DFT results

According to rev-vdW-DF2, AlH(iPr-amd) adsorbed on Al/Co-terminated CoAl(110) (iPr-amd: N,N'-diisopropylacetamidinate) has a shortest adsorbate-to-substrate Al–Co bond distance of 2.38 Å, a d_min(Al_ads-Al_surf) of 2.85 Å, a shortest adsorbate-to-substrate H–Co bond distance of 1.54 Å, an Al-C bond length of the adsorbed species of 2.37 Å, a maximum C-C bond length within the adsorbate of 1.53 Å and a longest intra-adsorbate Al-N bond length of 1.96 Å.